Simulation summary

When HAlO2 (space group No. 205) (under uniaxial strain of +1.6% in the [001] direction) is calculated with DFT-LDA, the computed bandgap energy is 5.3 eV.

We ran DFT-LDA on lautite (CuAsS) (under biaxial strain of +2% in the (001) plane, other dimensions fixed) and found that its computed bandgap energy is 0.0 eV.

When Pb3ZrTi2O9 (space group No. 99) (biaxial ε∥ = -1%, (001) plane) is calculated with GGA-PBEsol, the computed bandgap energy is 1.6 eV.

We ran HSE06@PBE on Cd2SSe (space group No. 8) (Cm-ordered, unlike-pair fraction 50%) and found that its computed bandgap energy is 1.6 eV.

When Cd6SeTe5 (space group P-3m1) is calculated with HSE, the computed bandgap energy is 0.0 eV.

When BaZrO3 (barium zirconium oxide) (space group No. 221) (in the unit cell of BaTiO3) is calculated with WC, the computed bandgap energy is 3.4 eV. When unstrained BaZrO3 (cubic perovskite, Pm-3m) is measured, the band gap is 5.3 eV.

When HfSe2 (hafnium(IV) selenide) (space group No. 194) (pressurized to 2 GPa) is calculated with HSE, the computed bandgap energy is 0.0 eV. When HfSe2 (P-3m1) at ambient pressure is measured, the band gap is 1.1 eV.

When CuBiO2 (space group No. 156) (pressurized to 8 GPa) is calculated with PBE0, the computed bandgap energy is 2.7 eV.